DFT results

Task: estimate the transition-state theory on ωB97M-V//r²SCAN+rVV10 result for SiCl4 adsorbed on amorphous SiO2 with 4.1 OH/nm² (1.45 nm² cell) (remark: not checked against measurements; one patch of a glass that a learned potential made; the reference surface relaxed to a lower form; the slab has a lower form).
Answer: Arrhenius activation energy of molecular desorption (250 °C) 0.51 eV, log10 of the rate constant of molecular desorption in s⁻¹ (150 °C) 9.7, log10 of the rate constant of molecular desorption in s⁻¹ (250 °C) 10.9, log10 of the rate constant of molecular desorption in s⁻¹ (350 °C) 11.6 and log10 of the rate constant of molecular desorption in s⁻¹ (450 °C) 12.2